Computed values

Calculations on surface-bound Mo(CH3NCH2) on (001)-oriented, Mo/N-terminated beta-phase Mo2N with rev-vdW-DF2 yield a Mo-N bond length within the adsorbate of 2.08 Å and a C-N bond length within the adsorbate of 1.47 Å.
With rev-vdW-DF2, we obtain for Mo(CO)(NO)* on Mo(321) (remark: some starts fell apart, so it may be short-lived) a Mo-N bond length within the adsorbate of 2.02 Å and a N-O bond length within the adsorbate of 1.42 Å.